{"formula": "Ba3Ti2VO8", "sg": "P-3m1", "xc": "r2SCAN+U", "heat of formation [eV atom⁻¹]": -3.16}